{"formula": "La2Th2Ir6O19", "sg": "C2", "xc": "r2SCAN", "shear modulus [GPa]": 66, "Young's modulus [GPa]": 173}
{"formula": "monoclinic Mg-Pd-Ga compound Mg2PdGa3", "sg": "Cm", "xc": "r2SCAN", "shear modulus [GPa]": 25, "Young's modulus [GPa]": 67}